Calculated properties

elemental silicon-I, interstitial Ti atom (Ti(i)), charge +2, spin 1, about C3v symmetry, nucleus: Si with 4 Si at 2.35 to 2.42 Å and 1 Ti at 2.81 Å, 2.81 Å from the atom with the most spin, mean of 3 alike by PBEsol on HSE06 geometries (remark: the isotropic part lacks core polarization) → isotropic hyperfine interaction with the ²⁹Si nucleus -1.86 MHz, silicon-29 dipolar hyperfine coupling constant (A∥ − A_iso)/2 -4.78 MHz